DFT results

rev-vdW-DF2 predicts that Ge2Si [Pmn21] (remark: doubtful: it includes the strain energy of another functional's geometry) has an E_f of 0.04 eV atom⁻¹.
vdW-DF-cx predicts that ZrTiCS [R3m] (remark: doubtful: it includes the strain energy of another functional's geometry) has an E_f of -1.45 eV atom⁻¹.
PBEsol gives Ta3Mo2C5 [Immm] an E_f of -0.37 eV atom⁻¹.
PBEsol predicts that Ga3B3As5N [P31m] has an E_f of -0.09 eV atom⁻¹.
LDA predicts that SrTiNi2Sb2 [R3m] (remark: doubtful: it includes the strain energy of another functional's geometry) has an E_f of -0.57 eV atom⁻¹.
optB88-vdW predicts that eta-AuSn4 [Ccce] has an E_f of 0.02 eV atom⁻¹. Experimentally, AuSn4 (η, Aea2) has a formation enthalpy of -38.7 kJ/mol (273 K).
LDA predicts that InGaTeSe [P2/m] (remark: doubtful: it includes the strain energy of another functional's geometry) has an E_f of -0.29 eV atom⁻¹.
PBE gives Sn2GeSiO8 [Pmmm] an E_f of -1.77 eV atom⁻¹.
PBE gives TiNbGe2Si2 [C2] an E_f of -0.44 eV atom⁻¹.
MACE-MPA-0 (machine-learned potential) predicts that La4Zr3O12 [R-3] has an E_f of -3.58 eV atom⁻¹.
MACE-MPA-0 (machine-learned potential) predicts that a nanosheet of Sc4SeS5 has an E_f of -1.70 eV atom⁻¹.
PBEsol predicts that Mg2CuAuF6 [Fm-3m] has an E_f of -2.15 eV atom⁻¹.
PET-MAD-S 1.6 (machine-learned potential) gives TiNbC [P3m1] an E_f of -0.73 eV atom⁻¹.
PBE predicts that KNaTaNbO6 [Pmmm] has an E_f of -2.63 eV atom⁻¹.
MACE-MPA-0 (machine-learned potential) predicts that HfZr2VN4 [Cmmm] has an E_f of -1.53 eV atom⁻¹.
LDA predicts that rhombohedral indium zinc sulfide [R3m] (remark: doubtful: it includes the strain energy of another functional's geometry) has an E_f of -0.70 eV atom⁻¹.
PBEsol predicts that Sc3In2N5 [Immm] has an E_f of -1.15 eV atom⁻¹.
PBE gives NiW [P4/mmm] (remark: doubtful: it includes the strain energy of another functional's geometry) an E_f of 0.08 eV atom⁻¹.
LDA predicts that Ba5SrPbSnO2 [P4/mmm] has an E_f of -1.58 eV atom⁻¹.
LDA predicts that niobium diarsenide (NbAs2) [C2/m] (remark: doubtful: it includes the strain energy of another functional's geometry) has an E_f of -0.58 eV atom⁻¹.
rev-vdW-DF2 gives a sheet of W3Se4S2 an E_f of -0.61 eV atom⁻¹.
PBEsol gives RbLiF2 [C2/c] an E_f of -2.82 eV atom⁻¹.
r2SCAN gives SnSb2S2Te2 [R3m] (remark: doubtful: it includes the strain energy of another functional's geometry) an E_f of -0.20 eV atom⁻¹.
PBE gives HfZrNb2O8 [I-42m] (remark: doubtful: it includes the strain energy of another functional's geometry) an E_f of -2.85 eV atom⁻¹.
PBE gives TaP4 [C2/c] (remark: doubtful: it includes the strain energy of another functional's geometry) an E_f of -0.36 eV atom⁻¹.
PBEsol gives Ag2AlF5 [P4/mmm] an E_f of -2.16 eV atom⁻¹.
PBE gives antifluorite Mg2Sn [Fm-3m] an E_f of -0.19 eV atom⁻¹. In experiments on Mg2Sn (Fm-3m), the formation enthalpy is -74 kJ/mol (fluorite structure, relative to gray tin).
r2SCAN predicts that a nanosheet of GeSb2Se2Te2 [R3m] (1 ML) (remark: doubtful: it includes the strain energy of another functional's geometry) has an E_f of -0.12 eV atom⁻¹.
SevenNet-l3i5 (machine-learned potential) gives Mg2ZnAl2Si3N8 [Pm] an E_f of -1.03 eV atom⁻¹.
LDA gives a nanosheet of bismuth(III) telluride (Bi2Te3) [R-3m] (1 ML) an E_f of -0.14 eV atom⁻¹.
r2SCAN predicts that B3As2Sb [P3m1] has an E_f of 0.10 eV atom⁻¹.
LAK gives GaAlP2 [R3m] (remark: doubtful: it includes the strain energy of another functional's geometry) an E_f of -0.67 eV atom⁻¹.